First-principles data

AuGeLaSr (F-43m, no. 216) by PET-OMat-S (machine-learned potential) -> bulk elastic modulus 49 GPa
Al3Ru2 (I4/mmm, no. 139), substitutional iron on the aluminum site (next to 6 Al and 8 Ru), 1 in 15 by DFT-r2SCAN -> lattice parameter along the a axis 3.074 Å, c lattice constant 14.28 Å, mean distance between the dopant and its 14 nearest neighbours 2.779 Å, change in average atomic volume -0.188 %
Ge2Nb (P3212, no. 153), substitutional gold on the germanium site, 1 in 18 by HSE12 -> density of states within about 0.4 eV of the Fermi energy 0.235 states/eV per atom
CrHf2Si2(100) surface (P4/mbm, no. 127), 6.4 Å film by DFT-HSE06 -> net spin moment 0.66 μ_B/atom
ordered In0.2Ga0.8P0.6As0.4 (Imm2, no. 44) by GFN1-xTB (tight binding) -> volume per atom 23.3 A^3/atom
HNaSe (Ama2, no. 40), neutral vacancy on the selenium sublattice, 24-atom cell by DFT-HSE06 -> computed largest energy gap near the Fermi level 3.888 eV, computed HOMO-LUMO gap 3.888 eV
IrLaMgSi2(100) surface (I-4m2, no. 119), 8.2 Å film by DFT-r2SCAN -> density of states within about 0.2 eV of the Fermi energy 0.620 states/eV per atom
Co2InSn2Pb (Cmmm) by r2SCAN+rVV10 -> formation energy from the elements 0.14 eV per atom
O12Pb3SrTi4 (Amm2, no. 38), substitutional tin on the lead site (site 1 of 3), 1 in 6 by DFT-HSE06 -> computed largest energy gap near the Fermi level 2.804 eV, computed HOMO-LUMO gap 2.804 eV
S10Sn3Zr2 (P-3m1, no. 164), neutral sulfur on the tin site (site 2 of 2), 45-atom cell by rVV10 -> computed largest energy gap near the Fermi level 0.924 eV, computed HOMO-LUMO gap 0.924 eV
CrW2 (I4/mmm, no. 139) by DFT-PBEsol -> density of states within about 0.2 eV of the Fermi energy 0.564 states/eV per atom, avg. Fermi velocity v_F 5.863 10⁵ m/s
MoRu3V2 (P4/mmm, no. 123), neutral vacancy on the ruthenium sublattice (14-fold site), 24-atom cell, from the pure elements by DFT-PBEsol -> energy of formation 1.64 eV
ordered SrZnIn1.5Ga1.5 (C2, no. 5) by DFT-PBEsol -> density of states within about 0.4 eV of the Fermi energy 0.328 states/eV per atom, Hill shear modulus 24.76 GPa, polycrystalline Young's modulus (Hill) 63.84 GPa, maximum zone-centre vibrational frequency of the computational cell 224.9 cm⁻¹, enthalpy of mixing ΔH_mix from the I4mm end members SrZnIn3 and SrZnGa3 26.57 meV per atom, ν_H 0.289
Al7P4Sb3 (R3, no. 146) by DFT-r2SCAN -> lattice parameter along the a axis 10.78 Å, c lattice constant 9.988 Å, density 3.361 g/cc, mean distance to the closest neighbouring atom 2.439 Å, avg. distance from Sb to its 4 NNs 2.640 Å
Cd5RuTe6 (P1), close pair by AM05 -> computed HOMO-LUMO gap 0.000 eV
ordered In0.5Al0.5As0.5Sb0.5(11-20) surface (R3m, no. 160), 10.8 Å film by MVS -> conduction band minimum below the vacuum level 4.14 eV